First-principles data

4H-SiC (space group P6₃mc, No. 186), Cl_C–Ti_Si, 4H polytype, charge +2, spin 1/2, on the quasi-cubic site of C and the quasi-cubic site of Si, about Cs symmetry, nucleus: Ti with 4 C at 1.96 to 2.34 Å, 1 Cl at 2.42 Å and 1 Si at 2.62 Å, part of the defect and with the most spin
functional: DD-PBE0 on HSE06 geometries
remark: transition-metal guests' couplings missed their lab check; much of the isotropic part may be the PAW potential's error; the orbital term is left out, and may be large
isotropic ⁴⁷Ti hyperfine coupling a: 31.1 MHz

tetragonal TiSrO₃, Co_Ti defect, charge 0, spin 1/2, about C1 symmetry, nucleus: Ti with 6 O at 1.89 to 2.04 Å, 3.89 Å from the atom with the most spin
functional: r²SCAN on HSE06 geometries
remark: hardly checked against measurements for such a metal; some of the distortion may be the host's own; in a test radical the isotropic part was over 25% off the all-electron value
isotropic ⁴⁷Ti hyperfine coupling a: 1.29 MHz
axial ⁴⁷Ti hyperfine coupling b (A∥ = a + 2b): 0.31 MHz

AlN, Ti_Al–Zr_Al, charge 0, spin 1, about Cs symmetry, nucleus: Ti with 4 N at 1.99 to 2.10 Å, part of the defect and with the most spin
functional: r²SCAN on HSE06 geometries
remark: transition-metal guests' couplings missed their lab check; the ground state is unsure; much of the isotropic part may be the PAW potential's error; the orbital term is left out, and may be large; in a test radical the isotropic part was over 25% off the all-electron value
isotropic ⁴⁷Ti hyperfine coupling a: 6.54 MHz

rutile (TiO₂), Zn_Ti defect, charge -1, spin 1/2, about Cs symmetry, nucleus: Ti with 6 O at 1.83 to 2.09 Å, 2.09 Å from the atom with the most spin
functional: DD-PBE0 on HSE06 geometries
remark: this charge is never the stable one
isotropic ⁴⁷Ti hyperfine coupling a: 3.02 MHz
axial ⁴⁷Ti hyperfine coupling b (A∥ = a + 2b): -0.17 MHz
quadrupole coupling eQVzz/h of ⁴⁷Ti: -19.1 MHz
net spin on the atom (in its Voronoi cell): -0.019 electrons

MgO, B_Mg–Ti_Mg, charge +2, spin 1/2, about C1 symmetry, nucleus: Ti with 6 O at 1.97 to 2.15 Å, part of the defect and with the most spin
functional: PBEsol on HSE06 geometries
remark: transition-metal guests' couplings missed their lab check; much of the isotropic part may be the PAW potential's error; the orbital term is left out, and may be large
isotropic ⁴⁷Ti hyperfine coupling a: 34.9 MHz